Calculated properties

BEEF-vdW run on Zr2CrZn (space group P4/mmm), (110) surface, 6.9 Å film finished: total magnetic moment per atom = 0.43 μB per atom
optB88-vdW run on Mg-Al-Sn compound Mg14AlSn (space group P312), neutral Mg vacancy defect (VMg) (next to 1 Al, 10 Mg and 1 Sn), pure-element reservoirs, 48-atom supercell (remark: doubtful: it includes the strain energy of another functional's geometry) finished: ΔE_f = 0.51 eV
DFT-PBEsol run on magnesium tin cobalt fluoride MgSnCoF6 (space group P312) finished: total magnetic moment per atom = 0.33 μB per atom
HSE12s run on scheelite-type TcCsO4, (100)-oriented surface, film 9.0 angstroms in thickness finished: calculated direct gap E_g,dir = 4.755 eV
DFT-PBEsol run on Pt-Ag compound Pt5Ag6, (100)-oriented film, slab thickness ca. 9 Å, Miller indices {211} referred to the underlying cubic lattice finished: calculated electronic band gap = 0.00 eV
DFT-PBEsol run on LaSbP2 (space group Cm), (010)-oriented surface, film 4.0 angstroms in thickness finished: valence band maximum below the vacuum level = 5.39 eV
PET-MAD-S 1.6 (machine-learned potential) run on Ta-In compound Ta4In (space group C2/m), (100)-oriented surface, film 6.8 angstroms in thickness (remark: doubtful: the cells may differ in a second way, such as a distortion that only some of them made, so their differences needn't come from the stated change) finished: specific surface energy = 3.63 J m⁻²
rVV10 run on Ge6SnSe8 (space group R-3), two-dimensional (2D) nanosheet, 2-layer-thick film finished: cleavage energy E_cl = 0.41 J m⁻²
DFT (r2SCAN) run on V-Mo compound V2Mo, (110)-oriented film, thickness ≈ 11 Å, Si substituted for the outermost V finished: work function φ = 4.18 eV
r2SCAN50 run on KBrF4 (space group I4/mcm), K-site Ba (BaK), sublattice concentration 1/4 finished: calculated largest E_g near the Fermi energy = 3.093 eV, calculated electronic gap between occupied and empty levels = 0.000 eV, net magnetic moment of the simulation cell (spin only) = 1 μ_B, maximum spin magnetic moment on a single atom = 0.312 μ_B
DFT (r2SCAN) run on EuCrO4 (space group I41/amd), (110) surface, 10.3 Å film finished: total magnetic moment per atom = 1.17 μB per atom
DFT (LDA) run on zirconium titanium hydride ZrTi2H4 (space group Fd-3m), Ti-site Hf (HfTi), sublattice concentration 1/16 (remark: doubtful: it includes the strain energy of another functional's geometry) finished: substitution energy E_sub = 0.36 eV
DFT (LDA) run on ruthenium oxide RuO2 (space group Pa-3), Ru-site Ag (AgRu), sublattice concentration 1/8 finished: D(E) averaged from about 0.4 eV below to about 0.4 eV above E_F = 0.577 states/eV per atom
r2SCAN+SOC run on tungsten molybdenum silicide WMo4Si3 (space group I4/mcm), (101)-oriented surface, film 6.6 angstroms in thickness finished: work function φ = 4.40 eV
DFT (r2SCAN) run on Ni-Al-Ag-Cu compound Ni12AlAgCu2 (space group P-1) finished: D(E) averaged from about 0.4 eV below to about 0.4 eV above E_F = 0.944 states/eV per atom, spin polarisation near the Fermi level = -62.42 %, maximum spin magnetic moment on a single atom = 0.694 μ_B, ΔH_mix relative to Ni6AgCu (C2/m) and Ni6AlCu (C2/m) = 3.810 meV per atom
HSE12 run on Li-Sr-Bi compound Li4SrBi2 (space group R-3m) finished: calculated electronic band gap = 1.15 eV
DFT-PBEsol run on Ta-Nb-Mo compound TaNb2Mo3 (space group Cmmm), (010)-oriented surface, film 6.9 angstroms in thickness finished: work function φ = 4.74 eV
hybrid DFT (HSE06) run on V5Se2S2 (space group C2/m) finished: D(E) averaged from about 0.2 eV below to about 0.2 eV above E_F = 0.428 states/eV per atom
DFT-PBEsol run on vanadium cobalt silicide VCoSi (space group P-62m), neutral Si vacancy defect (Va_Si) (next to 3 Co and 6 V), 27 atoms per supercell finished: D(E) averaged from about 0.4 eV below to about 0.4 eV above E_F = 1.070 states/eV per atom, spin polarisation near the Fermi level = 11.29 %, maximum spin magnetic moment on a single atom = 0.412 μ_B
DFT (r2SCAN) run on yttrium silver sulfide YAgS2 (space group P3m1) finished: average volume per atom = 23.4 Å^3/atom
hybrid DFT (HSE06) run on magnesium zinc oxide Mg2ZnO3, (001)-oriented film, slab thickness ca. 13 Å, Miller indices {100} referred to the underlying cubic lattice finished: E_vac − E_CBM = 2.64 eV
hybrid DFT (HSE06) run on Zr-Bi compound ZrBi (space group P4/nmm), neutral interstitial C (C_i), 32 atoms per supercell finished: D(E) averaged from about 0.4 eV below to about 0.4 eV above E_F = 0.455 states/eV per atom
r2SCAN+D3(BJ)-ATM run on Ca-Au-Ag compound Ca6AuAg (space group I4/mmm), (100)-oriented surface, film 13.0 angstroms in thickness finished: work function φ = 2.85 eV
hybrid DFT (HSE06) run on Au-Pd-In-Sn compound AuPd2InSn2 (space group P-3m1), (10-10)-oriented surface, film 4.0 angstroms in thickness finished: D(E) averaged from about 0.2 eV below to about 0.2 eV above E_F = 0.441 states/eV per atom